crystal & symmetry & system & method & lattice parameter a [angstrom] & unit-cell parameter c [angstrom] & ρ [g/cm^3] & mean nearest-neighbour distance [angstrom] & smallest first-neighbour distance of zirconium [angstrom] & d$_{max}$ from Zr to its first coordination shell [angstrom] \\
\hline
Zr$_3$O & R32 & -2% uniaxial deformation along [11-20] & LDA & 5.555 & 30.82 & 7.115 & 2.216 & 2.206 & 2.246 \\